Calculated properties

PET-OMat-S+D3(BJ) (machine-learned potential) predicts that Hg on the Cd site (Hg_Cd) in K2BaCd2Te4 (P-1) (1/6 substitution) has a substitutional energy of 0.5 eV.
DFT (r2SCAN) predicts that the (100) face of BaSr2Ga2Si2 (Immm) (t_film = 10.4 Å) has a mean NN distance of 2.841 Å, a slab thickness between the outermost nuclei of 9.315 Å and a shortest nearest-neighbor distance of 2.362 Å.
DFT (LDA) gives La2Fe3 (P-3m1) a total magnetic moment per atom of 0.7 μB/atom.
hybrid DFT (HSE06) gives Si on the As site (Si_As) (site 2 of 2) in In4As3Sb (I-42m) (1/12 substitution) a computed max. energy gap near E_F of 0.261 eV and a computed gap between the highest occupied and lowest unoccupied levels of 0.000 eV.